Computed values

We ran r2SCAN+rVV10 on C18H14Cl2N2O2 (space group P-1) and found that its energy separation between the two highest valence bands is 0.01 eV.
When YBiO2S (space group P21/m) is calculated with DFT (r2SCAN), the energy separation between the two highest valence bands is 0.46 eV.
We ran DFT (r2SCAN) on NaGeO(AsO4) (space group C2/c) and found that its energy separation between the two highest valence bands is 0.07 eV.
We ran DFT (r2SCAN) on Ba3(Te2O5)(TeO3)Br2 (space group Pnma) and found that its energy separation between the two highest valence bands is 0.00 eV.
We ran r2SCAN+rVV10 on RbInSnBr6 (space group P312) and found that its energy separation between the two highest valence bands is 1.12 eV.
When C17H18N2O (space group P-1) is calculated with r2SCAN+rVV10, the energy separation between the two highest valence bands is 0.04 eV.
When C6H14O5 (space group P21) is calculated with r2SCAN+rVV10, the energy separation between the two highest valence bands is 0.00 eV.
We ran r2SCAN+rVV10 on PbMg2Cl6 (space group P-31m) and found that its energy separation between the two highest valence bands is 0.53 eV.
When Zr2ON2 (space group C2) is calculated with DFT (r2SCAN), the energy separation between the two highest valence bands is 0.03 eV.
We ran DFT (r2SCAN) on TlCdScF6 (space group Imma) and found that its energy separation between the two highest valence bands is 0.00 eV.
When C13H19NO4S (space group P21) is calculated with r2SCAN+rVV10, the energy separation between the two highest valence bands is 0.00 eV.
When BiIn2AlS6 (space group C2/c) is calculated with r2SCAN+rVV10, the energy separation between the two highest valence bands is 0.00 eV.